First-principles data

1. SiH3 on the Si-terminated RhSi(011) surface (MnP type, axes b < a < c) with a precoverage of 15.2 Si per nm², in-plane cell area 1.58 nm²: rev-vdW-DF2 shortest Si_ads–Si_surf distance 2.35 Å, longest silicon-hydrogen bond length in the adsorbate 1.50 Å
2. SiH2Cl adsorbed on Si-terminated tetragonal WSi2(112) precovered with 9.6 Si per nm², 1.24 nm² cell: rev-vdW-DF2 (remark: the surface itself rearranges) shortest Si_ads–Si_surf distance 2.37 Å, Si–H bond length in the adsorbate 1.50 Å, Si–Cl bond length in the adsorbate 2.11 Å